Task: estimate the r2SCAN+rVV10 result for Sr2CdAs2 in Cmc21.
Answer: bulk modulus B 45 GPa